Bi₂GdO₄I [P4/mmm, #123] by r2SCAN -> sizes of spin moments (with spin-orbit coupling, Gd) 6.86 μB
ordered MnI₁.₅Br₀.₅ [P3m1, #156] by r2SCAN+U+rVV10 -> sizes of spin moments (with spin-orbit coupling, Mn) 4.60 μB
PuCeN₂ [R3̄m, #166] by r2SCAN -> sizes of spin moments (with spin-orbit coupling, Ce) 0.06 μB, sizes of spin moments (with spin-orbit coupling, Pu) 4.10 μB, sizes of spin moments (with spin-orbit coupling, N) 0.13 μB
AuCr4Se8 [F-43m] by r2SCAN -> sizes of spin moments (with spin-orbit coupling, Cr) 2.80 μB, sizes of spin moments (with spin-orbit coupling, Se) 0.17 μB, net spin moment (with spin-orbit coupling) 10.50 μB per formula unit
Co₂FeW [Fm3̄m, #225] by r2SCAN -> sizes of spin moments (with spin-orbit coupling, Fe) 3.10 μB, sizes of spin moments (with spin-orbit coupling, Co) 1.70 μB, net spin moment (with spin-orbit coupling) 6.31 μB per formula unit
PuY₃Cs₃S₈ [R3̄m, #166] by r2SCAN+rVV10 -> sizes of spin moments (with spin-orbit coupling, Pu) 3.80 μB, net spin moment (with spin-orbit coupling) 3.85 μB per formula unit
Ir₃Rh₁₂Co [P4/mmm, #123] by r2SCAN -> sizes of spin moments (with spin-orbit coupling, Co) 2.20 μB
MnRb₂SiTe₄ [I4̄2m, #121] by r2SCAN+rVV10 -> sizes of spin moments (with spin-orbit coupling, Mn) 4.41 μB